compound, symmetry, theory, reflectivity (450 nm) [%], reflectivity (550 nm) [%], reflectivity (633 nm) [%], reflectivity (650 nm) [%]
Ti-Ir compound Ti₂Ir, Cmcm, DFT (r2SCAN), 51, 58, 61, 61